Calculated properties

Crystal & Case & Method & Kinetic energy of the MoF along the normal (at 10.66 fs) [eV] & Kinetic energy of the MoF along the normal (at 24.28 fs) [eV] & Kinetic energy of the MoF along the normal (at 40.89 fs) [eV] & Kinetic energy of the MoF along the normal (at 59.12 fs) [eV] & Kinetic energy of the MoF along the normal (at 78.47 fs) [eV] & Kinetic energy of the MoF along the normal (at 94.81 fs) [eV] \\
\hline
monolayer of MoS2, then modified (S replaced by F: 2.9 per nm²) & recoil ejection of MoF from the surface, kick along the outward normal to the group MoF as a whole with ligands that it shared with its neighbours, which has 5 Mo-S and 1 F-Mo bonds to the surface and whose Mo lies 1.53 Å below the highest atom, 1.40 nm² cell at 0 K, one trajectory after a recoil of 14.24 eV & r2SCAN molecular dynamics & 11.35 & 6.49 & 5.04 & 4.77 & 4.34 & 3.79 \\